Within transition-state theory on optB88-vdW//r²SCAN+rVV10 (no better than guessing on published processes), the initial uptake of bis(ethylcyclopentadienyl)ruthenium after the inhibitor acetylacetone (enol) (100 Pa; a layer with a one-molecule gap in each cell wherever it stays) on Cu(111) (bare) versus SiOCH, represented by methylated amorphous SiO2 with 2.8 Si–CH3 and 1.4 OH per nm² (precursor at 10 Pa) (remark: r2SCAN+rVV10 missed its lab check on sticking probabilities; first steps on ideal surfaces, not a film's selectivity; one patch of a glass that a learned potential made; the limits are for a further step that takes 1 s or no time; the slab may have a lower form; this approach missed its lab check on selectivity; uptake on Cu(111) may be too high; uptake on SiOCH may be too high) is found to have a lower bound on the orders of magnitude by which uptake is faster on Cu(111) than on SiOCH at 150 °C of 9.4, a lower bound on the orders of magnitude by which uptake is faster on Cu(111) than on SiOCH at 250 °C of 9.8, a lower bound on the orders of magnitude by which uptake is faster on Cu(111) than on SiOCH at 350 °C of 7.6, an upper limit of log10 of the uptake rate on Cu(111) over that on SiOCH at 150 °C of 18.1, an upper limit of log10 of the uptake rate on Cu(111) over that on SiOCH at 250 °C of 13.2 and an upper limit of log10 of the uptake rate on Cu(111) over that on SiOCH at 350 °C of 10.4.
oxygen vacancy with 2 incorporated hydrogen atoms near the interface of amorphous HfO2 on amorphous SiO2 (0.3 Å into the amorphous HfO2 from interface 1) was studied in DFT (r2SCAN) (remark: one site in one model; the glass itself may hold the carrier; the same calculation in HSE06 missed its lab check), where its E_t − E_v (0/-2), a-HfO2 equals 3.69 eV.
ZrO2:Mg (Pca2₁, 6.25% cation-site substitution, 3.12% of O sites vacant for charge balance) (stress-free, one quasi-random Zr30Mg2O62 cell, single domain, axis 1 the long one and 3 along the polarization as counted from fluorite) was studied in DFT (PBEsol) (remark: not checked against measurements), where its stiffness matrix element C44 equals 63 GPa, its stiffness matrix element C55 equals 64 GPa and its stiffness matrix element C66 equals 87 GPa.
A Si dangling bond (backed by three Si, a centre of the Pb family) near the interface of SiO2 on a Si(001) substrate (model #2) (1.2 Å into the Si from interface 2, total charge 0, reaction: Si-H + HF → Si-F + H2) was studied in r²SCAN+rVV10 (remark: one path at one site in one model; the products have a lower arrangement; not checked against measurements), where its reverse reaction barrier equals 1.85 eV and its ΔE = E_final − E_initial equals -0.28 eV.
Within PBEsol ΔSCF on r²SCAN+rVV10 geometries, a surface Ru atom (bonded to 6 Al and 4 Ru, and to N of the adsorbate; 0.3 Å above the adsorbate-free surface's top heavy atom; one of 2 alike) beside intact adsorbed Ti(NMe2)4 on bare RuAl(110) (coverage 1.00 per nm²) (remark: its lab check passed, but had no case like this; its calibration, in a metal, may not carry over) is found to have a Ru 3d5/2 BE (vs. E_F, one-point calibration to experiment) of 279.00 eV.
the tetragonal polymorph of ZrO2 (P42/nmc) (clamped to the polar phase's (111) plane at +1% biaxial strain, in its own lowest orientation) was studied in DFT (LDA) (remark: not checked against measurements), where its computed band-gap energy equals 4.00 eV.
Within DFT (PBEsol), silicon-doped HfO2, antipolar orthorhombic phase (Pbca), dopant concentration 6.25% of cation sites (clamped to the polar phase's (111) plane at +3% biaxial strain, in its own lowest orientation, one quasi-random Hf30Si2O64 cell) (remark: not checked against measurements) is found to have a shortest cell edge in the pseudocubic setting of 5.060 Å, a middle pseudocubic lattice parameter of 5.091 Å and a length of the longest pseudocubic cell edge of 5.254 Å.
Within HSE06 on r²SCAN geometries, an O atom (bonded to 2 In, 1 Ga and 1 Zn at 1.90 to 2.23 Å) in amorphous In-Ga-Zn oxide (In:Ga:Zn = 5:1:3) (defect-free, quenched sample 4) (remark: such values missed their lab check; a learned potential made the glass) is found to have a C_Q (e²qQ/h) of ¹⁷O of 2.26 MHz.
Within LC-ωPBE-D3(BJ)/SMD//B3LYP-D4 with no outer waters and a literature proton hydration energy, H⁺ release from [Zn(NH3)3(H2O)3]²⁺ yielding [Zn(NH3)3(OH)]⁺ + 2 H2O in water (remark: the same calculation in ωB97M-V/SMD missed its lab check; the method's mean absolute error on like measurements is 4.1 log units) is found to have a pKa value at 25 °C of 4.3.
Within r²SCAN+rVV10//rev-vdW-DF2, CH2NH2* dissociation to CH2* + NH2* over the Ru/Si-terminated CsCl-type RuSi(110) slab (remark: the same calculation in rev-vdW-DF2 missed its lab check; the barrier may be too low, as DFT didn't follow the whole path) is found to have an energy barrier for the surface reaction from the adsorbed initial state of 1.38 eV.
Pca2₁ Hf0.5Zr0.5O2 with 12.5% Ce on the cation sites ((111) film at -2% biaxial strain, one quasi-random Hf14Zr14Ce4O64 cell, single domain, axis 1 the long one and 3 along the polarization as counted from fluorite) was studied in DFT (PBEsol) (remark: not checked against measurements), where its stiffness matrix element C44 equals 79 GPa, its stiffness matrix element C55 equals 81 GPa and its stiffness matrix element C66 equals 117 GPa.
A free-standing [100] nanowire (d = 1.58 nm) of AlPt (space group P213) (66 atoms per repeat, as Al33Pt33, 300 K, current along the wire, by projection on atomic spheres) was studied in DFT (r2SCAN) (remark: the k-mesh may miscount a channel), where its ballistic conductance projected onto the under-coordinated atoms, normalised to the total equals 61.0 %.
Tris(acetylacetonato)ruthenium adsorbed on a full inhibitor layer of (dimethylamino)trimethylsilane (bound by SiMe3(NMe2) + H* → SiC3H9* + C2H7N; 2.8 per nm²) on amorphous SiO2 with 4.1 OH per nm² (1.45 nm² cell) was studied in r²SCAN+rVV10 (remark: crowded by its periodic images; one patch of a glass that a learned potential made; the slab has a lower form), where its minimum interatomic distance between O of the adsorbed molecule and H of the inhibitor layer equals 2.30 Å, its Δz of the precursor's Ru from the undisturbed layer's top heavy atom, positive above it equals 2.6 Å and its adsorbate net charge from Bader analysis equals 0.00 e.
An Al atom (in AlCl2; bonded to 2 Cl, and to 3 Ir of the surface) of the adsorbed product of the step AlCl3 → AlCl2* + Cl* on clean (111) surface of iridium (coverage 0.98 per nm²) was studied in RPBE ΔSCF on r²SCAN+rVV10 geometries (remark: not checked against measurements; the product may have lower forms), where its shift in Al 2p3/2 core ionisation energy (binding energy plus adsorbate-free surface work function) relative to aluminum attached to 3 Cl in AlCl3 gas equals -3.98 eV.
Within PBEsol (partly with r²SCAN force constants) + T-matrix and Boltzmann transport, Be on Si's site in β-Si3N4 (space group P63/m) (charge -2, no free-carrier scattering, 1e20 defects/cm³, averaged over directions) (remark: the same calculation in r2SCAN missed its lab check on dopants that give free carriers; the defect's scattering is probably a little low; the change in the bonds probably reaches beyond the atoms calculated; this method makes the pure crystal's conductivity far too high) is found to have a κ_lat at 300 K with the defect modeled as a pure force-constant perturbation of 120 W/m·K.
Within PBEsol ΔSCF on r²SCAN geometries, a W atom (bonded to 10 W at 2.58 to 3.17 Å and 1 Hf at 2.92 Å; in the electrode's outer plane) in a stack of monoclinic HfO2(010) between W(110) electrodes (remark: atoms' shifts narrowly missed their lab check; one small model of the interface) is found to have a W 4f7/2 BE (vs. E_F, calibrated to one measured line) of 30.51 eV, a ΔE_B(W 4f) relative to the mean line inside the electrode of -0.59 eV, an initial-state shift ΔE_B of the W 4f level relative to its mean in the interior of the electrode of -0.48 eV and a final-state effect on the tungsten 4f binding energy relative to the average inside the electrode of -0.11 eV.